Calculated properties

r²SCAN predicts that tetragonal InAgGeO₄ (I4̄) has a lowest optical phonon at the zone centre (negative if imaginary) of 54.54 cm⁻¹.